Computed values

Q: What does r2SCAN give for Sc2ZrIn [P4/mmm, No. 123]?
A: The cell volume per atom is 23 A^3/atom.

Q: What does HSE06 give for BaAl2Ga2O7 [P63/m, No. 176]?
A: The electron effective mass m* is 0.38 mₑ.

Task: estimate the PBEsol result for LiNbCl6 [R-3].
Answer: ρ_calc 2.797 g/cm^3, average nearest-neighbor distance 2.378 angstrom, a 6.191 angstrom, c 16.77 angstrom and average Cl-site bond length (2 nearest neighbors) 2.455 angstrom

Task: estimate the MS-B86bl result for Ti5Ir [Cmmm, No. 65].
Answer: density of states within about 0.2 eV of the Fermi energy 1.547 states/eV per atom

Task: estimate the PBEsol result for TiMnPdCd [Pmmm, No. 47] (-1.5% equibiaxial strain in (010)) (remark: doubtful).
Answer: a 3.503 angstrom, cell length b 4.089 angstrom, c 4.172 angstrom, ρ_calc 8.936 g/cm^3, average nearest-neighbor distance 2.692 angstrom and minimum first-shell distance around Ti 2.692 angstrom

Q: What does HSE06 give for MgSn5Se6 [C2/m]?
A: The calculated minimum direct band gap is 0.561 eV.

Q: What does PBEsol give for RbLiH2Br2Cl2 [C2, No. 5] (uniaxially strained by +2.4% along [010])?
A: The cell volume per atom is 25 A^3/atom.

Task: estimate the PET-OMat-S (machine-learned potential) result for LuBiC3N6 [R3, No. 146] (+1% equibiaxial strain in (0001)).
Answer: E(ε) − E(0) 0.808 meV/atom and mean in-plane stress σ∥ (positive = tensile) 0.766 GPa

Task: estimate the PBEsol result for AgBC4N4 [P-43m, No. 215].
Answer: electron effective mass m* 2.76 mₑ

Q: What does PBEsol give for Ca2CdO3 [P-3m1]?
A: The elastic stiffness coefficient c33 is 201.9 GPa, the elastic stiffness coefficient c44 is 58.35 GPa, the VRH Poisson's ratio is 0.283, the aggregate compressional wave velocity VP is 6.466 km/s, the polycrystalline transverse sound velocity is 3.557 km/s and the Debye temperature from elastic constants is 497.4 K.

Q: What does r2SCAN give for SrLaRu2Ge2 [P4mm, No. 99] ([100], [001] shear strain component = +2.25%)?
A: The average nearest-neighbor distance is 2.697 angstrom, the minimum first-shell distance around Ru is 2.494 angstrom and the largest Ru–ligand distance in the first coordination shell is 2.516 angstrom.

Q: What does r2SCAN give for CoNi [Pmma]?
A: The density of states within about 0.2 eV of the Fermi energy is 0.627 states/eV per atom, the avg. Fermi velocity vF is 3.965 10⁵ m/s, the spin polarization near EF is -58.35 %, the max. atomic spin moment ms is 2.025 Bohr magnetons and the orbital magnetic moment of the most magnetic element is 0.076 Bohr magnetons.
As measured, CoNi (Fm-3m) has an ordered moment of 1.8 μB (for Co, neutron diffraction).

Q: What does mBEEF give for C12H8N2Se4 [P-1, No. 2]?
A: The calculated bandgap is 0.8 eV.

Task: estimate the vdW-DF-C09 result for Ru3Ni2Cu [P4mm] (on the lattice of Co3Ni2Cu).
Answer: density of states within about 0.2 eV of the Fermi energy 1.021 states/eV per atom

Task: estimate the HSE06 result for Cu2SnS2Te [Imm2].
Answer: ρ_calc 5.264 g/cm^3, average nearest-neighbor distance 2.403 angstrom, a 4.075 angstrom, cell length b 11.90 angstrom, c 5.693 angstrom and average Cu-site bond length (4 nearest neighbors) 2.428 angstrom

Q: What does r2SCAN0 give for CSe2 [P42/mnm] (at 3 GPa)?
A: The calculated bandgap is 3.1 eV.